r²SCAN+rVV10 gives copper scandium tin sulfide (CuScSnS3) [Pnma] a calculated energy band gap of 1.04 eV.
HSE06 hybrid DFT gives Li4Bi2O5 [P-1] a calculated energy band gap of 3.55 eV.